- Ti3Pd5 [P4/mmm], +1.6% biaxial strain in the (110) plane, other dimensions held: MEAM (force field) softest optical mode frequency at q = 0 (negative if unstable) 73.92 cm⁻¹
- Ba3SrNb2O9 [P-3m1], -2.4% biaxial strain in the (0001) plane: DFT-PBEsol softest optical mode frequency at q = 0 (negative if unstable) -92.84 cm⁻¹, relative permittivity εr (electronic contribution, averaged over directions) 4.577, directionally averaged long-wavelength refractive index 2.139, birefringence Δn (ne − no) -0.108